Calculated properties

## NiWP (space group P-62m), r2SCAN-optimized geometry
r2SCAN+SOC + Boltzmann transport with a constant relaxation time results
remark: the same calculation in r2SCAN missed its lab check on Hall coefficients for a constant mean free path
ordinary low-field Hall coefficient RH for B ∥ a at 295 K (negative for electrons): -10.4 ×10⁻¹⁰ m³/C
normal Hall coefficient at 295 K in a weak magnetic field parallel to c (negative for n-type conduction): -11.8 ×10⁻¹⁰ m³/C
ordinary RH at 295 K (low-field limit, directional average, negative if electron-like): -10.9 ×10⁻¹⁰ m³/C

## CuSrP (space group P63/mmc), r2SCAN-optimized geometry
r2SCAN+SOC + Boltzmann transport with a constant relaxation time results
remark: the same calculation in r2SCAN missed its lab check on Hall coefficients for a constant mean free path; its Fermi surface is small, so slight doping could change this greatly; it has a gap, or nearly one, in some functional, so may be no metal; the mean Hall coefficient's sign depends on the scattering that is assumed; so anisotropic that a polycrystal's value can lie far from the mean
ordinary low-field Hall coefficient RH for B ∥ a at 295 K (negative for electrons): 283 ×10⁻¹⁰ m³/C
normal Hall coefficient at 295 K in a weak magnetic field parallel to c (negative for n-type conduction): 556 ×10⁻¹⁰ m³/C
ordinary RH at 295 K (low-field limit, directional average, negative if electron-like): 374 ×10⁻¹⁰ m³/C